Computed values

Task: estimate the PBEsol result for HfIrAu2 (P4/mmm).
Answer: volume 16.7 Å3/atom

Task: estimate the r2SCAN result for Na<sub>2</sub>HgSiS<sub>4</sub> (I-42m).
Answer: volume 24.3 Å3/atom